Simulation summary

With rVV10, we obtain for a sheet of NiSeS in R-3m (1 layer) a computed band gap of 0.0 eV.

With PET-OMAD-S (machine-learned potential), we obtain for tetragonal Ag2MgSiTe4 in I-42m (remark: without LO-TO splitting) a highest zone-center phonon of 347 cm-1.

Calculations on the (11-20) face of trigonal CuNiCo4 in P3m1 (film thickness 7.4 Å) with DFT-PBEsol yield a mean distance to the nearest neighbour of 2.366 Å, a distance between the film's outermost nuclei of 6.142 Å and a shortest distance between two atoms of 2.322 Å.

With DFT-PBEsol, we obtain for a (100) film of LaZnGa3 (about 9 Å thick, with Al for the outermost Ga) a work function of 4.1 eV.

Calculations on Y2ScAlN4 in I-4 with DD-r2SCANH yield a computed widest gap near the Fermi level of 3.715 eV and a computed gap between filled and empty levels of 3.715 eV.

Calculations on cubic CoMoTiHf in F-43m with DFT (LDA) (remark: doubtful: it includes the strain energy of another functional's geometry) yield a formation energy of -0.3 eV/atom.

Calculations on substitutional Sb on the Se site (Sb_Se) (site 3 of 4) in orthorhombic MoWTi2Se8 in Imm2 (substitution level 1/16) with r2SCAN+D3(BJ) yield a lattice constant a of 3.358 Å, a lattice constant b of 26.35 Å, a lattice constant c of 5.817 Å, a mean distance from the doped site to its 3 nearest neighbours of 2.903 Å and a change in volume per atom of 1.029 %.

With DFT (r2SCAN), we obtain for Zr substituting for Ta (next to 6 Nb, 6 Ta and 2 W) in Ta5Nb5W2 in C2/m (1 in 15) a density of states within about 0.4 eV of the Fermi level of 1.128 states/eV per atom.